Simulation summary

We ran LDA on TiSi3VC5 (No. 156) (on the lattice of TiSi3TaC5) and found that its magnetic moment is 0.00 Bohr magnetons per atom. When HgLi2AcBi2 (No. 164) is calculated with HSE06 (remark: doubtful: it includes the strain energy of another functional's geometry), the formation energy is -0.67 eV per atom. We ran r2SCAN+rVV10 on La2Cr2CSi2 (No. 139) (at 4 GPa) and found that its V/N is 17.2 Å³ per atom. When ZrNbPd12Sb2 (No. 139) is calculated with r²SCAN, the density of states within about 0.4 eV of the Fermi energy is 0.462 states/eV per atom.